According to r2SCAN+rVV10, non-crystalline 46PbO–40WO3–14TeO2 (mol%) (remark: a learned potential made the glass; the cells have voids) has a harmonic heat capacity at 100 K of 0.148 kJ/(kg K), a harmonic heat capacity at 150 K of 0.191 kJ/(kg K), a harmonic heat capacity at 200 K of 0.222 kJ/(kg K), a harmonic heat capacity at 250 K of 0.245 kJ/(kg K), a harmonic heat capacity at 300 K of 0.263 kJ/(kg K) and a harmonic heat capacity at 400 K of 0.287 kJ/(kg K). At the r2SCAN+rVV10 level, amorphous Al55Si26P19 oxide (remark: a learned potential made the glass) shows a harmonic heat capacity at 500 K of 0.984 kJ/(kg K) and a harmonic heat capacity at 600 K of 1.04 kJ/(kg K). According to r2SCAN+rVV10, non-crystalline Si39Sb19Se31Te11 (remark: a learned potential made the glass) has a harmonic heat capacity at 100 K of 0.201 kJ/(kg K), a harmonic heat capacity at 150 K of 0.248 kJ/(kg K), a harmonic heat capacity at 200 K of 0.278 kJ/(kg K), a harmonic heat capacity at 250 K of 0.297 kJ/(kg K), a harmonic heat capacity at 300 K of 0.309 kJ/(kg K) and a harmonic heat capacity at 400 K of 0.323 kJ/(kg K). At the r2SCAN+rVV10 level, non-crystalline 80.2ZnO–19.8Al2O3 (mol%) (remark: a learned potential made the glass) shows a harmonic heat capacity at 100 K of 0.247 kJ/(kg K), a harmonic heat capacity at 150 K of 0.357 kJ/(kg K), a harmonic heat capacity at 200 K of 0.444 kJ/(kg K), a harmonic heat capacity at 250 K of 0.512 kJ/(kg K), a harmonic heat capacity at 300 K of 0.563 kJ/(kg K) and a harmonic heat capacity at 400 K of 0.630 kJ/(kg K). According to r2SCAN+rVV10, non-crystalline Si0.6Mg0.4O0.702N0.598 (remark: a learned potential made the glass) has a harmonic heat capacity at 100 K of 0.232 kJ/(kg K), a harmonic heat capacity at 150 K of 0.403 kJ/(kg K), a harmonic heat capacity at 200 K of 0.551 kJ/(kg K), a harmonic heat capacity at 250 K of 0.672 kJ/(kg K), a harmonic heat capacity at 300 K of 0.771 kJ/(kg K) and a harmonic heat capacity at 400 K of 0.914 kJ/(kg K). According to r2SCAN+rVV10, non-crystalline 37B2O3–42.5SiO2–20.5TiO2 (mol%) (remark: a learned potential made the glass) has a harmonic heat capacity at 100 K of 0.298 kJ/(kg K), a harmonic heat capacity at 150 K of 0.446 kJ/(kg K), a harmonic heat capacity at 200 K of 0.574 kJ/(kg K), a harmonic heat capacity at 250 K of 0.685 kJ/(kg K), a harmonic heat capacity at 300 K of 0.780 kJ/(kg K) and a harmonic heat capacity at 400 K of 0.931 kJ/(kg K). At the r2SCAN+rVV10 level, non-crystalline 43.9Al2O3–36SiO2–20.1TiO2 (mol%) (remark: a learned potential made the glass) shows a harmonic heat capacity at 500 K of 0.965 kJ/(kg K) and a harmonic heat capacity at 600 K of 1.02 kJ/(kg K). At the r2SCAN+rVV10 level, non-crystalline 44.6Al2O3–20.7B2O3–26.4SiO2–8.3SrO (mol%) (remark: a learned potential made the glass) shows a harmonic heat capacity at 500 K of 0.988 kJ/(kg K) and a harmonic heat capacity at 600 K of 1.05 kJ/(kg K). According to r2SCAN+rVV10, non-crystalline 50Lu2O3–50Ta2O5 (mol%) (remark: a learned potential made the glass) has a harmonic heat capacity at 100 K of 0.124 kJ/(kg K), a harmonic heat capacity at 150 K of 0.177 kJ/(kg K), a harmonic heat capacity at 200 K of 0.218 kJ/(kg K), a harmonic heat capacity at 250 K of 0.249 kJ/(kg K), a harmonic heat capacity at 300 K of 0.272 kJ/(kg K) and a harmonic heat capacity at 400 K of 0.301 kJ/(kg K). According to r²SCAN, a-Hf70Cu30 (remark: a learned potential made the glass) has a harmonic heat capacity at 100 K of 0.134 kJ/(kg K), a harmonic heat capacity at 150 K of 0.153 kJ/(kg K), a harmonic heat capacity at 200 K of 0.161 kJ/(kg K), a harmonic heat capacity at 250 K of 0.165 kJ/(kg K), a harmonic heat capacity at 300 K of 0.168 kJ/(kg K) and a harmonic heat capacity at 400 K of 0.170 kJ/(kg K). According to r2SCAN+rVV10, amorphous Hf42Ti31Ta27 oxide (remark: a learned potential made the glass) has a harmonic heat capacity at 500 K of 0.400 kJ/(kg K) and a harmonic heat capacity at 600 K of 0.415 kJ/(kg K). According to r2SCAN+rVV10, non-crystalline Al0.39Si0.31Hf0.21Zr0.09O0.829N0.651 (remark: a learned potential made the glass) has a harmonic heat capacity at 100 K of 0.153 kJ/(kg K), a harmonic heat capacity at 150 K of 0.251 kJ/(kg K), a harmonic heat capacity at 200 K of 0.336 kJ/(kg K), a harmonic heat capacity at 250 K of 0.405 kJ/(kg K), a harmonic heat capacity at 300 K of 0.461 kJ/(kg K) and a harmonic heat capacity at 400 K of 0.540 kJ/(kg K).